First-principles data

| Crystal | Symmetry | System | Method | Result |
|---|---|---|---|---|
| ordered Mg0.5Hg0.5Se | C2/m | - | DFT-LDA | D(E) averaged from about 0.2 eV below to about 0.2 eV above E_F 0.260 states/eV per atom |
| CrFeH | Pmma | +1.5% biaxial strain in the (100) plane | GGA-PBEsol | D(E) averaged from about 0.2 eV below to about 0.2 eV above E_F 0.783 states/eV per atom; strain energy 6.191 meV/atom; avg. in-plane stress (+ = tension) 8.515 GPa |
| Sc2BiS | R-3m | - | optB88-vdW | D(E) averaged from about 0.2 eV below to about 0.2 eV above E_F 0.577 states/eV per atom; average Fermi velocity 4.031 10⁵ m/s |
| HfZrNi4Si4 | Cmmm | - | HSE06 hybrid DFT | D(E) averaged from about 0.2 eV below to about 0.2 eV above E_F 0.341 states/eV per atom |
| Au4InSb3 | Cmmm | (010) in-plane biaxial strain of +1.5% | r2SCAN meta-GGA | D(E) averaged from about 0.2 eV below to about 0.2 eV above E_F 0.437 states/eV per atom; strain energy 5.760 meV/atom; avg. in-plane stress (+ = tension) 2.542 GPa |
| ScAgCuAl | F-43m | - | r2SCAN meta-GGA | D(E) averaged from about 0.2 eV below to about 0.2 eV above E_F 0.369 states/eV per atom; average Fermi velocity 6.088 10⁵ m/s; polycrystalline shear modulus in the Voigt-Reuss-Hill approximation 38.85 GPa; VRH-averaged elastic modulus E 104.3 GPa; elastic constant C11 139.2 GPa; elastic constant C12 96.15 GPa |
| NiCu3 | Pmm2 | constrained to the AuCu3 lattice | OFR2 | D(E) averaged from about 0.2 eV below to about 0.2 eV above E_F 0.646 states/eV per atom; average Fermi velocity 3.973 10⁵ m/s |
| YC | Fm-3m | - | r2SCAN meta-GGA | D(E) averaged from about 0.2 eV below to about 0.2 eV above E_F 0.794 states/eV per atom; average Fermi velocity 5.591 10⁵ m/s; relative energy vs. the Cmcm polymorph -52.52 meV/atom |
| ZrSnSe2Te2 | P-3m1 | constrained to the ZrPtSe2Te2 lattice | v2-sregTM | D(E) averaged from about 0.2 eV below to about 0.2 eV above E_F 0.210 states/eV per atom |
| HfTa2Ge2 | P4/mbm | +2% uniaxial strain along [110] | r2SCAN+SOC | D(E) averaged from about 0.2 eV below to about 0.2 eV above E_F 0.240 states/eV per atom |
| V2MoGe2 | P4/mbm | - | r2SCAN+SOC | D(E) averaged from about 0.2 eV below to about 0.2 eV above E_F 0.804 states/eV per atom |
| Sc4SnSbTe2 | P2/m | - | HSE06 hybrid DFT | D(E) averaged from about 0.2 eV below to about 0.2 eV above E_F 0.276 states/eV per atom |